Relaxed structures from a DFT study of one H2O molecule in amorphous As2Se3

They can include metastable forms, forms that only their symmetry keeps from distorting, and reference structures, such as a clean host or a free molecule. Many lattices were held, and may come from another functional. Learned potentials proposed many of the starting structures, and made any amorphous part.

A cell of the film with one added H2O (42 As, 2 H, 1 O and 63 Se atoms), relaxed in r2SCAN+rVV10:
108
Lattice="14.9012 -0.2211 -0.0206 -0.2177 14.3998 -0.0265 -0.032 -0.0269 14.0221" pbc="T T T"
As 11.008 9.773 0.131
Se 1.727 12.016 0.178
As 5.648 6.129 0.445
As 12.34 3.602 0.48
As 4.615 1.23 0.677
As 2.068 4.178 0.883
As 1.087 0.562 0.999
As 9.378 5.351 1.196
Se 1.278 6.441 1.425
Se 13.558 11.908 1.741
Se 6.346 10.69 1.842
Se 0.536 2.772 2.058
Se 4.096 3.751 2.251
Se 9.527 7.519 2.275
Se 8.343 2.537 2.414
As 3.987 10.472 2.381
As 8.705 12.621 2.415
Se 3.438 0.036 2.729
Se 10.833 13.858 2.654
As 14.732 10.042 2.789
As 7.194 7.494 2.859
As 6.674 0.948 3.031
Se 12.641 8.906 3.076
Se 4.079 8.289 3.421
As 10.55 2.742 3.474
As 13.247 6.582 3.51
Se 0.749 6.909 3.672
Se 9.347 10.679 3.748
As 3.366 2.088 3.933
As 7.124 9.767 3.927
Se 14.754 0.141 4.22
Se 7.434 13.544 4.225
Se 13.547 3.513 4.449
Se 3.848 11.511 4.565
Se 10.836 0.651 4.692
As 7.363 5.988 4.893
As 13.185 12.656 4.926
Se 5.584 1.918 4.951
Se 0.159 11.342 4.952
Se 10.055 4.284 5.241
Se 5.101 6.226 5.641
As 4.235 9.367 5.628
As 13.81 1.579 5.855
Se 12.835 6.72 5.879
Se 8.686 7.62 6.177
As 12.285 4.438 6.272
Se 1.954 9.103 6.41
Se 11.883 9.86 6.559
Se 1.136 2.338 6.812
Se 2.027 5.489 7.029
Se 2.376 13.484 7.001
As 8.506 0.925 7.107
As 4.949 4.217 7.063
Se 13.171 13.223 7.29
Se 7.319 3.935 7.529
Se 9.104 13.053 7.462
Se 5.66 11.777 7.565
As 13.615 10.877 7.905
Se 10.426 2.079 8.001
As 7.266 8.152 8.048
As 0.454 4.125 8.273
As 2.188 7.592 8.279
H 10.42 4.489 8.544
As 10.986 9.001 8.629
As 1.263 0.163 8.708
O 10.871 5.346 8.665
Se 8.725 9.947 8.734
As 3.889 12.803 8.753
H 10.158 5.958 8.925
Se -0.138 7.793 8.864
Se 6.988 0.738 8.998
As 7.356 12.788 9.059
Se 4.638 5.158 9.254
Se 3.039 1.621 9.599
As 2.567 10.87 9.571
As 6.914 4.636 9.836
Se 8 6.812 9.927
Se 12.186 10.684 9.872
Se 13.265 1.435 9.958
As 10.9 0.941 10.083
Se 0.856 12.419 10.247
Se 1.519 3.258 10.301
As 12.882 3.706 10.777
As 0.323 8.732 11.068
As 10.502 3.04 11.43
Se 4.039 10.834 11.528
As 4.009 7.516 11.718
As 9.299 12.067 11.734
Se 13.178 7.518 11.809
As 6.396 -0.055 11.985
Se 1.665 6.952 12.02
Se 9.913 8.793 12.224
Se 4.558 5.252 12.401
As 2.978 12.883 12.386
Se 8.064 10.175 12.653
Se 6.191 2.134 12.752
Se 14.051 3.634 12.864
Se 8.347 13.948 12.922
Se 14.179 -0.034 13.296
Se 2.561 1.415 13.348
Se 7.746 5.646 13.443
As 14.265 11.995 13.409
Se 11.105 12.107 13.372
Se 10.904 1.915 13.493
Se 11.174 5.552 13.68
Se 4.957 8.369 13.783
Se 13.121 8.578 13.915
Se 4.952 13.201 13.892

A cell of the film with one added H2O (42 As, 2 H, 1 O and 63 Se atoms), relaxed in r2SCAN+rVV10:
108
Lattice="14.9012 -0.2211 -0.0206 -0.2177 14.3998 -0.0265 -0.032 -0.0269 14.0221" pbc="T T T"
As 10.962 9.801 0.218
Se 1.732 12.072 0.195
As 12.277 3.779 0.385
As 5.47 6.133 0.446
As 4.6 1.263 0.654
As 1.98 4.206 0.887
As 1.053 0.581 0.983
As 9.24 5.383 1.048
Se 1.191 6.468 1.457
Se 13.576 11.939 1.746
Se 6.263 10.72 1.863
Se 0.42 2.792 2.011
Se 9.457 7.531 2.16
Se 3.999 3.777 2.265
Se 8.371 2.518 2.424
As 8.666 12.624 2.435
As 3.922 10.531 2.484
Se 3.428 0.035 2.678
Se 10.826 13.8 2.72
As 7.13 7.513 2.781
As -0.162 10.281 2.802
As 6.662 0.963 3.026
Se 12.629 8.954 3.087
As 10.598 2.659 3.463
As 13.201 6.626 3.545
Se 4.01 8.318 3.463
Se 0.7 6.931 3.716
Se 9.29 10.671 3.748
As 3.309 2.074 3.908
As 7.073 9.744 3.923
Se 7.389 13.555 4.237
Se 14.778 0.178 4.251
Se 13.598 3.527 4.552
Se 3.928 11.508 4.695
Se 10.841 0.608 4.756
As 7.375 5.993 4.781
Se 5.52 1.924 4.926
Se 0.244 11.372 4.923
As 13.252 12.671 4.964
Se 10.097 4.33 5.106
Se 5.103 6.149 5.526
As 4.26 9.322 5.693
As 13.881 1.585 5.942
Se 12.817 6.748 5.923
Se 8.696 7.68 5.991
As 12.234 4.464 6.282
Se 1.977 9.126 6.514
Se 12.009 9.902 6.543
Se 1.221 2.351 6.86
As 8.528 0.809 7.075
As 4.961 4.224 7.066
Se 2.069 5.537 7.102
Se 2.463 13.461 7.058
Se 7.328 3.71 7.255
Se 13.274 13.248 7.325
Se 9.168 12.953 7.48
Se 5.691 11.547 7.723
As 13.725 10.903 7.929
Se 10.309 2.132 8.043
As 7.563 7.827 8.129
As 0.551 4.121 8.346
As 2.171 7.612 8.386
As 11.159 8.97 8.609
As 1.372 0.183 8.752
Se 8.865 9.757 8.786
As 3.946 12.712 8.823
Se 6.949 0.598 8.926
Se 14.726 7.577 8.884
As 7.425 12.69 9.084
Se 5.049 5.285 9.225
Se 8.793 6.27 9.521
Se 3.166 1.629 9.625
As 7.272 4.379 9.588
As 2.557 10.836 9.65
Se 13.259 1.479 9.923
Se 12.278 10.699 9.874
As 10.917 0.893 10.028
Se 0.89 12.445 10.296
Se 1.664 3.272 10.351
As 12.728 3.729 10.701
O 6.38 8.21 10.73
H 7.035 7.572 11.066
As 0.185 8.722 11.138
H 6.624 9.049 11.165
As 10.417 2.932 11.436
Se 4.026 10.824 11.609
As 3.769 7.529 11.777
Se 12.99 7.56 11.814
As 9.337 12.141 11.783
As 6.395 -0.027 11.955
Se 1.442 6.914 12.131
Se 9.836 8.873 12.304
Se 4.398 5.271 12.41
As 2.999 12.911 12.4
Se 6.137 2.167 12.672
Se 13.966 3.766 12.747
Se 8.046 10.329 12.787
Se 8.376 14.068 12.879
Se 14.167 -0.039 13.263
Se 2.539 1.44 13.344
Se 10.962 5.573 13.444
Se 7.545 5.705 13.357
As 14.273 11.998 13.408
Se 11.113 12.144 13.447
Se 10.935 1.937 13.54
Se 4.735 8.369 13.856
Se 4.978 13.248 13.905
Se 13.019 8.527 13.972

A cell of the film with one added H2O (42 As, 2 H, 1 O and 63 Se atoms), relaxed in r2SCAN+rVV10:
108
Lattice="14.9012 -0.2211 -0.0206 -0.2177 14.3998 -0.0265 -0.032 -0.0269 14.0221" pbc="T T T"
Se 13.07 8.497 -0.036
Se 1.696 11.884 0.07
As 10.952 9.736 0.195
H 7.642 2.077 0.333
As 12.328 3.505 0.471
As 4.583 1.12 0.573
As 5.525 6.049 0.563
H 9.123 1.803 0.683
As 1.049 0.433 0.833
As 2.001 4.085 0.828
O 8.238 1.894 1.088
As 9.275 5.254 1.33
Se 1.223 6.371 1.318
Se 13.529 11.959 1.676
Se 6.315 10.815 1.791
Se 0.407 2.639 1.891
Se 9.56 7.487 2.244
Se 3.905 3.673 2.347
As 3.975 10.542 2.387
As 8.635 12.886 2.429
Se 3.202 14.287 2.498
As 14.726 10.112 2.73
Se 10.762 14.118 2.77
As 7.234 7.598 2.859
Se 12.658 8.94 3.077
As 6.576 1.252 3.225
Se 4.104 8.329 3.369
As 13.327 6.648 3.558
Se 0.827 6.961 3.564
Se 9.337 10.875 3.628
As 10.188 2.903 3.693
As 3.04 1.895 3.796
As 7.139 9.906 3.862
Se 14.672 0.146 4.169
Se 7.823 3.086 4.181
Se 7.31 13.705 4.247
Se 13.706 3.533 4.45
Se 3.886 11.507 4.6
Se 10.826 0.809 4.877
Se 0.197 11.394 4.886
As 13.169 12.649 4.941
As 7.494 6.231 4.965
Se 5.085 1.696 5.091
Se 10.363 4.735 5.271
Se 5.146 6.133 5.471
As 4.237 9.324 5.606
As 13.874 1.601 5.862
Se 13.206 6.806 5.962
Se 8.543 8.058 6.213
As 12.553 4.539 6.291
Se 1.942 9.068 6.371
Se 11.856 9.923 6.55
Se 1.237 2.298 6.823
Se 2.076 5.495 7.038
Se 2.413 13.407 6.962
As 8.537 0.901 7.061
As 5.001 4.284 7.102
Se 13.237 13.232 7.295
Se 9.18 13.045 7.43
Se 7.378 3.886 7.452
Se 5.73 11.636 7.552
As 13.666 10.864 7.862
Se 10.336 2.223 8.029
As 0.593 4.072 8.318
As 2.185 7.601 8.277
As 7.404 8.127 8.342
As 11.068 9.003 8.634
As 1.354 0.126 8.678
As 3.944 12.689 8.696
Se 6.945 0.657 8.903
Se 14.76 7.591 8.868
Se 8.845 9.954 8.971
As 7.415 12.743 9.001
Se 4.91 5.436 9.228
As 2.609 10.761 9.506
Se 3.179 1.527 9.561
As 7.112 4.602 9.761
Se 8.518 6.576 9.795
As 10.976 0.887 9.933
Se 13.313 1.509 9.878
Se 12.322 10.657 9.874
Se 0.905 12.314 10.174
Se 1.718 3.198 10.306
As 12.727 3.714 10.742
As 0.299 8.679 11.131
As 10.448 2.833 11.454
Se 4.063 10.758 11.483
As 9.304 11.958 11.68
As 3.982 7.436 11.791
Se 13.129 7.489 11.835
As 6.145 14.228 11.782
Se 1.631 6.847 12.001
Se 9.862 8.71 12.315
As 2.938 12.787 12.286
Se 6.061 2.044 12.45
Se 4.519 5.18 12.489
Se 8.029 10.127 12.668
Se 13.968 3.715 12.79
Se 8.324 13.884 12.763
Se 14.24 -0.18 13.04
Se 2.557 1.338 13.245
As 14.214 11.859 13.332
Se 11.091 1.675 13.442
Se 11.07 12.046 13.359
Se 7.623 5.518 13.584
Se 11.007 5.368 13.716
Se 4.939 13.151 13.783
Se 4.901 8.298 13.869

A cell of the film with one added H2O (42 As, 2 H, 1 O and 63 Se atoms), relaxed in r2SCAN+rVV10:
108
Lattice="14.9012 -0.2211 -0.0206 -0.2177 14.3998 -0.0265 -0.032 -0.0269 14.0221" pbc="T T T"
As 10.905 9.759 0.164
Se 1.726 12.06 0.178
As 12.262 3.728 0.403
As 5.501 6.134 0.505
As 4.592 1.271 0.652
As 1.962 4.208 0.909
As 1.05 0.587 0.978
As 9.244 5.361 1.082
Se 1.16 6.472 1.452
Se 13.564 11.971 1.735
Se 6.266 10.676 1.859
Se 0.409 2.782 2.036
Se 9.45 7.521 2.187
Se 3.979 3.811 2.297
Se 8.381 2.471 2.403
As 3.908 10.438 2.401
As 8.638 12.609 2.456
Se 3.417 0.059 2.691
Se 10.802 13.769 2.731
As 7.128 7.49 2.813
As 14.7 10.084 2.78
As 6.642 0.967 3.046
Se 12.583 8.99 3.082
As 10.602 2.624 3.449
As 13.158 6.657 3.52
Se 3.993 8.261 3.454
Se 0.656 6.96 3.702
Se 9.258 10.66 3.782
As 3.306 2.092 3.926
As 7.044 9.73 3.934
Se 14.759 0.184 4.26
Se 7.363 13.552 4.255
Se 13.59 3.544 4.554
Se 3.795 11.485 4.585
Se 10.832 0.587 4.762
As 7.362 5.946 4.796
Se 5.525 1.96 4.946
Se 0.206 11.396 4.921
As 13.217 12.694 4.994
Se 10.078 4.303 5.075
Se 5.137 6.218 5.629
As 4.177 9.345 5.657
As 13.87 1.601 5.946
Se 12.781 6.764 5.901
Se 8.801 7.571 5.969
As 12.207 4.48 6.266
Se 1.906 9.127 6.497
Se 12.12 9.9 6.557
Se 1.213 2.364 6.854
Se 2.425 13.5 7.017
As 8.542 0.861 7.096
As 4.989 4.279 7.137
Se 2.06 5.55 7.088
Se 7.365 3.784 7.337
Se 5.723 11.836 7.45
Se 13.291 13.268 7.359
Se 9.192 13.004 7.48
Se 10.363 2.151 8.018
As 13.798 10.936 7.962
As 7.716 7.804 8.093
As 0.548 4.14 8.336
As 2.111 7.628 8.38
H 5.353 9.65 8.529
As 11.239 8.983 8.615
As 1.372 0.219 8.743
Se 8.941 9.782 8.693
As 3.933 12.75 8.741
Se 14.66 7.551 8.879
Se 7.038 0.662 9.011
H 5.152 8.167 8.992
O 4.747 9.05 9.004
As 7.409 12.722 9.038
Se 5.057 5.335 9.306
Se 3.18 1.658 9.605
Se 8.809 6.336 9.646
As 2.589 10.832 9.613
As 7.296 4.445 9.677
Se 13.274 1.494 9.924
Se 12.335 10.71 9.893
As 10.933 0.903 10.011
Se 1.67 3.294 10.338
Se 0.942 12.466 10.281
As 12.744 3.737 10.721
As 0.18 8.731 11.105
As 10.423 2.936 11.425
Se 4.074 10.878 11.563
As 9.3 12.071 11.731
As 3.806 7.446 11.8
Se 13.027 7.534 11.84
As 6.395 -0.051 11.977
Se 1.461 6.934 12.115
Se 9.854 8.805 12.224
As 2.99 12.907 12.378
Se 4.356 5.206 12.525
Se 8.003 10.198 12.602
Se 6.171 2.149 12.697
Se 13.964 3.736 12.777
Se 8.363 13.974 12.894
Se 14.162 -0.038 13.255
Se 2.533 1.471 13.349
Se 7.554 5.686 13.393
As 14.265 11.998 13.405
Se 11.074 12.087 13.401
Se 10.913 1.909 13.517
Se 10.973 5.55 13.483
Se 4.804 8.364 13.821
Se 4.958 13.257 13.92
Se 13.002 8.533 13.985

A cell of the film with one added H2O (42 As, 2 H, 1 O and 63 Se atoms), relaxed in r2SCAN+rVV10:
108
Lattice="14.9012 -0.2211 -0.0206 -0.2177 14.3998 -0.0265 -0.032 -0.0269 14.0221" pbc="T T T"
Se 5.052 13.302 -0.015
As 11.007 9.778 0.13
Se 1.824 12.071 0.339
As 12.396 3.591 0.356
As 5.677 6.206 0.431
As 4.67 1.37 0.633
As 1.882 4.249 0.697
As 1.14 0.631 1.131
As 9.302 5.325 1.186
Se 1.116 6.499 1.351
Se 13.627 11.809 1.814
Se 8.842 1.973 1.901
Se 4.012 3.963 1.907
Se 6.326 10.614 1.87
Se 0.488 2.851 2.052
Se 9.533 7.514 2.237
As 3.975 10.359 2.427
As 8.73 12.554 2.4
As 6.844 1 2.736
As 7.206 7.467 2.844
As -0.148 10.117 2.848
Se 10.963 13.555 2.759
Se 3.625 0.341 2.966
Se 12.61 8.857 3.077
As 10.799 2.399 3.313
As 13.123 6.495 3.427
Se 4.048 8.168 3.449
Se 0.625 6.758 3.644
Se 9.292 10.664 3.832
As 3.702 2.516 3.877
As 7.099 9.705 3.966
Se 7.417 13.589 4.11
Se 6.138 2.744 4.226
Se 14.842 0.053 4.297
Se 13.617 3.414 4.64
Se 3.895 11.381 4.626
Se 10.913 0.432 4.734
Se 9.999 4.053 4.847
As 7.402 5.946 4.863
Se 0.242 11.19 4.988
As 13.292 12.54 4.973
H 4.928 0.013 5.329
Se 5.124 6.072 5.606
As 4.3 9.223 5.66
Se 12.635 6.599 5.784
As 13.887 1.43 5.985
O 5.557 0.079 6.069
Se 8.682 7.629 6.109
As 12.048 4.324 6.186
H 5.384 13.57 6.395
Se 2.04 9.001 6.52
Se 12.065 9.734 6.587
Se 1.238 2.183 6.855
As 8.445 0.839 7.078
As 5.038 4.091 7.096
Se 2.089 5.393 7.055
Se 2.304 13.242 7.128
Se 13.246 13.111 7.343
Se 7.418 3.772 7.431
Se 9.04 12.933 7.376
Se 5.623 11.5 7.776
Se 10.35 2.031 7.981
As 13.743 10.783 7.965
As 7.452 7.94 8.161
As 0.568 3.981 8.3
As 2.224 7.45 8.361
As 11.12 8.885 8.652
As 1.309 0.063 8.818
Se 8.858 9.807 8.761
Se -0.122 7.662 8.879
As 3.872 12.667 8.877
Se 7.002 0.599 9.036
As 7.42 12.673 9.087
Se 4.889 5.113 9.267
Se 3.145 1.483 9.647
As 7.166 4.455 9.758
Se 8.455 6.499 9.8
As 2.543 10.802 9.78
Se 12.279 10.59 9.903
As 10.869 0.808 9.997
Se 13.235 1.291 9.963
Se 1.643 3.148 10.33
Se 0.869 12.4 10.446
As 12.752 3.588 10.615
As 0.257 8.671 11.068
As 10.446 2.861 11.411
As 3.975 7.516 11.715
Se 4.082 10.826 11.676
As 9.352 12.051 11.696
Se 13.124 7.449 11.832
As 6.431 -0.11 12.021
Se 1.638 6.941 12.064
Se 9.91 8.772 12.244
Se 4.537 5.275 12.435
As 3.049 12.905 12.512
Se 14.009 3.77 12.642
Se 8.08 10.19 12.622
Se 6.202 2.128 12.696
Se 8.41 13.933 12.901
Se 11.184 12.081 13.305
Se 2.549 1.405 13.38
Se 11.111 1.76 13.408
Se 7.741 5.69 13.387
Se 14.207 -0.053 13.516
As 14.393 11.975 13.525
Se 11.053 5.439 13.593
Se 4.952 8.429 13.733
Se 13.077 8.503 13.937

A cell of the film with one added H2O (42 As, 2 H, 1 O and 63 Se atoms), relaxed in r2SCAN+rVV10:
108
Lattice="14.9012 -0.2211 -0.0206 -0.2177 14.3998 -0.0265 -0.032 -0.0269 14.0221" pbc="T T T"
Se 4.938 13.375 -0.026
As 5.531 6.039 0.211
As 10.851 9.68 0.164
As 12.165 3.873 0.3
As 8.983 5.286 0.443
Se 1.633 12.185 0.377
As 4.495 1.368 0.693
As 1.87 4.281 0.875
As 0.947 0.682 1.08
Se 1.137 6.552 1.474
Se 6.21 10.731 1.705
Se 13.458 11.86 1.832
Se 9.481 7.145 1.949
Se 0.314 2.908 2.062
Se 3.946 3.877 2.193
As 8.622 12.674 2.294
Se 8.472 2.524 2.387
As 7.178 7.352 2.562
As 3.956 10.718 2.611
Se 3.404 0.171 2.743
Se 10.821 13.781 2.684
As 14.702 9.993 2.792
As 6.676 1.079 2.975
Se 12.589 8.878 3.08
Se 9.314 10.637 3.407
As 10.665 2.623 3.501
Se 3.994 8.447 3.461
As 13.177 6.569 3.593
As 7.13 9.607 3.646
Se 0.676 6.928 3.752
As 3.328 2.242 3.93
Se 7.365 13.618 4.135
Se 14.833 0.202 4.274
Se 13.572 3.528 4.638
As 7.37 5.953 4.646
Se 10.848 0.54 4.751
Se 5.559 2.071 4.889
Se 0.295 11.332 4.91
Se 4.204 11.569 4.868
As 13.325 12.668 4.938
Se 10.079 4.273 5.133
Se 5.092 6.14 5.387
As 4.42 9.297 5.725
Se 8.719 7.658 5.807
H 6.709 11.441 5.755
As 13.891 1.558 5.986
Se 12.785 6.726 5.969
O 7.355 10.795 6.094
H 8.145 11.325 6.312
As 12.184 4.446 6.357
Se 12.205 9.878 6.53
Se 2.141 9.228 6.593
Se 1.22 2.378 6.895
As 8.464 0.868 7.093
As 4.984 4.315 7.052
Se 2.078 5.609 7.082
Se 7.346 3.767 7.233
Se 2.455 13.501 7.232
Se 13.291 13.259 7.306
Se 9.121 13.033 7.608
Se 10.313 2.108 8.038
As 7.672 7.914 7.97
As 13.837 10.952 7.953
Se 5.518 11.516 8.111
As 0.523 4.204 8.3
As 2.193 7.65 8.415
As 11.286 8.974 8.588
Se 9.011 9.799 8.663
As 1.303 0.274 8.835
Se 14.731 7.662 8.83
Se 6.872 0.688 8.938
As 3.831 12.82 9.111
Se 5.115 5.458 9.16
As 7.352 12.797 9.216
Se 8.86 6.377 9.391
As 7.321 4.515 9.547
Se 3.083 1.736 9.72
As 2.401 10.957 9.831
Se 13.255 1.478 9.907
Se 12.344 10.735 9.857
As 10.936 0.827 10.003
Se 1.58 3.412 10.357
Se 0.742 12.593 10.458
As 12.696 3.725 10.678
As 0.113 8.819 11.089
As 10.384 2.878 11.368
As 3.658 7.451 11.787
Se 12.957 7.574 11.764
Se 3.853 10.832 11.796
As 9.266 12.102 11.825
As 6.335 0.056 12.038
Se 1.322 6.983 12.099
Se 9.9 8.901 12.1
Se 4.103 5.161 12.408
Se 7.971 10.168 12.572
As 2.906 12.962 12.553
Se 6.114 2.258 12.729
Se 13.919 3.745 12.738
Se 7.482 6.226 12.854
Se 8.316 14.047 12.927
Se 10.905 5.553 13.107
Se 2.408 1.498 13.39
Se 14.003 0.009 13.454
Se 10.855 1.97 13.52
As 14.199 12.05 13.524
Se 10.982 12.076 13.565
Se 4.599 8.238 13.887
Se 12.969 8.496 13.946

A cell of the film (42 As and 63 Se atoms), relaxed in r2SCAN+rVV10:
105
Lattice="14.9012 -0.2211 -0.0206 -0.2177 14.3998 -0.0265 -0.032 -0.0269 14.0221" pbc="T T T"
Se 1.675 11.931 0.075
As 10.981 9.715 0.205
As 12.264 3.54 0.5
As 5.565 6.063 0.489
As 4.583 1.14 0.565
As 2.008 4.103 0.789
As 1.041 0.458 0.867
As 9.306 5.295 1.256
Se 1.266 6.391 1.304
Se 13.547 11.964 1.712
Se 6.33 10.802 1.798
Se 0.446 2.679 1.922
Se 3.957 3.655 2.247
Se 9.554 7.49 2.264
As 3.983 10.566 2.388
As 8.671 12.774 2.461
Se 3.167 14.28 2.528
As 7.219 7.573 2.837
As -0.152 10.337 2.775
Se 10.76 14.075 2.764
As 6.674 1.103 3.13
Se 12.683 8.935 3.074
Se 4.096 8.348 3.357
As 13.337 6.634 3.529
Se 0.838 6.933 3.556
As 10.357 2.839 3.67
Se 9.355 10.777 3.678
As 3.098 1.922 3.764
Se 7.94 3.026 3.916
As 7.129 9.858 3.87
Se 14.71 0.155 4.204
Se 7.355 13.624 4.278
Se 13.687 3.526 4.468
Se 3.887 11.516 4.608
Se 10.85 0.743 4.891
Se 5.214 1.741 4.947
As 7.461 6.177 4.922
Se 0.19 11.387 4.922
As 13.182 12.663 4.949
Se 10.345 4.657 5.271
Se 5.119 6.129 5.444
As 4.245 9.329 5.602
As 13.874 1.6 5.887
Se 13.195 6.809 5.93
Se 8.555 7.976 6.179
As 12.536 4.551 6.3
Se 1.95 9.071 6.364
Se 11.829 9.923 6.567
Se 1.229 2.316 6.838
As 4.978 4.248 7.031
Se 2.063 5.495 7.043
Se 2.422 13.446 6.978
As 8.518 0.902 7.072
Se 7.36 3.855 7.34
Se 13.22 13.236 7.307
Se 9.167 13.048 7.475
Se 5.719 11.648 7.584
As 13.635 10.868 7.881
Se 10.308 2.224 8.041
As 0.568 4.088 8.328
As 2.185 7.606 8.272
As 7.393 8.075 8.295
As 1.342 0.145 8.695
As 11.043 9.003 8.653
As 3.932 12.705 8.721
Se 6.932 0.674 8.919
Se 14.76 7.597 8.856
Se 8.799 9.918 8.957
As 7.397 12.759 9.04
Se 4.9 5.342 9.18
As 2.58 10.781 9.51
Se 3.154 1.558 9.588
As 7.124 4.529 9.667
Se 8.502 6.518 9.748
Se 13.236 1.491 9.908
Se 12.282 10.67 9.891
As 10.883 0.94 10.002
Se 0.881 12.341 10.181
Se 1.675 3.217 10.325
As 12.735 3.708 10.792
As 0.312 8.691 11.114
As 10.396 2.95 11.462
Se 4.032 10.756 11.485
As 3.994 7.464 11.746
Se 13.159 7.488 11.843
As 9.291 11.975 11.763
As 6.148 14.265 11.847
Se 1.651 6.865 11.979
Se 9.905 8.731 12.294
As 2.933 12.803 12.29
Se 4.556 5.201 12.413
Se 6.134 2.057 12.62
Se 8.046 10.1 12.711
Se 13.946 3.594 12.848
Se 8.311 13.902 12.848
Se 14.171 -0.123 13.116
Se 2.536 1.334 13.247
As 14.185 11.912 13.351
Se 11.055 12.056 13.441
Se 10.818 1.846 13.539
Se 7.676 5.61 13.504
Se 11.088 5.486 13.72
Se 4.899 8.313 13.832
Se 4.92 13.141 13.796
Se 13.097 8.508 13.979

A cell of the film with one added H2O (42 As, 2 H, 1 O and 63 Se atoms), relaxed in r2SCAN+rVV10:
108
Lattice="14.4986 0.0658 0.3982 0.066 14.5726 -0.5141 0.3982 -0.5143 14.3585" pbc="T T T"
Se 4.492 5.575 0.244
Se 7.729 3.274 0.497
As 11.955 3.479 0.461
Se 8.611 13.615 0.544
As 0.993 13.872 0.529
Se 12.494 6.992 0.919
As 0.093 5.845 1.041
As 8.875 8.603 1.341
Se 3.262 14.095 1.295
Se 0.364 11.659 1.398
Se 10.958 1.589 1.568
Se 2.777 3.327 1.573
Se 10.182 10.529 1.787
Se 13.889 3.602 1.883
Se 3.95 10.288 1.879
As 5.008 4.167 2.095
As 7.102 12.865 2.259
As 8.932 2.48 2.49
As 9.745 4.854 2.73
As 3.52 8.021 2.707
Se 1.169 8.54 2.859
Se 6.893 8.524 2.863
Se 5.961 0.411 3.178
Se 11.589 13.228 3.179
Se 0.176 6.469 3.372
As 5.46 10.473 3.729
Se 10.261 7.903 3.791
As 13.868 12.616 3.81
As 2.236 3.692 3.928
Se 7.646 5.239 3.859
As 2.228 -0.044 3.954
Se 4.126 5.168 4.208
Se 8.284 13.116 4.357
Se 11.265 4.621 4.567
As 8.166 7.501 4.716
Se 3.61 12.979 4.709
Se 13.136 10.552 4.809
Se 3.426 1.798 4.93
Se 4.338 8.723 4.936
As 10.952 11.639 4.917
As 11.186 2.25 4.989
Se 13.584 1.723 5.069
As 1.692 11.752 5.516
As 6.529 0.144 5.594
Se 7.64 2.269 5.758
Se 7.634 10.415 6.468
Se 11.2 13.33 6.668
Se 2.315 6.665 6.839
As 1.859 4.326 6.982
Se 0.735 13.437 7.023
As 6.001 11.979 7.193
Se 2.894 10.724 7.34
Se 11.164 2.441 7.412
Se 10.947 6.773 7.357
As 13.531 2.093 7.457
Se 13.97 4.493 7.585
Se 14.07 8.771 7.711
Se 8.025 4.885 7.808
Se 7.561 13.744 7.922
Se 10.735 10.05 8.016
As 8.023 2.487 8.145
Se 3.796 -0.082 8.323
As 7.798 8.947 8.434
As 12.201 11.947 8.351
As 0.821 7.172 8.668
As 2.374 12.753 8.67
Se 5.4 8.687 8.814
As 12.047 8.252 8.932
As 10.054 5.294 9.036
Se 5.848 2.495 9.162
Se 2.64 4.103 9.291
As 5.527 10.969 9.514
As 5.72 0.169 9.797
Se 2.213 8.607 10.026
Se 7.825 10.656 10.129
H 11.597 1.018 10.172
O 11.818 1.97 10.171
Se 11.219 13.137 10.225
As 0.765 3.089 10.311
Se 9.198 7.006 10.597
Se 14.195 10.945 10.614
Se 1.656 0.886 10.917
H 12.366 2.092 10.968
Se 4.862 5.781 10.976
As 13.392 13.121 11.361
Se 8.674 3.778 11.586
As 2.816 6.88 11.645
As 4.136 13.596 11.701
Se 12.119 5.118 11.778
As 6.08 7.536 12.133
Se 8.328 0.25 12.157
Se 1.346 3.887 12.515
As 9.849 5.679 12.503
Se 11.999 8.741 12.614
Se 2.011 12.726 12.64
Se 5.966 12.459 12.801
As 13.401 6.799 12.939
As 13.972 10.162 12.901
Se 4.668 1.187 13.047
As 9.584 2.107 13.05
Se 4 8.5 12.986
Se 13.181 1.386 13.155
As 1.06 1.556 13.18
Se 12.963 12.254 13.584
As 6.708 0.093 13.988
Se 6.888 6.246 14.046
Se 7.979 9.451 14.009
As 9.843 10.963 14.012
